MnP-type CrP by PET-OMat-S (machine-learned potential) -> ΔEf -0.6 eV atom⁻¹; vs measured: formation enthalpy = -106.7 kJ/mol, or -0.5529 eV/atom (298 K, relative to red phosphorus)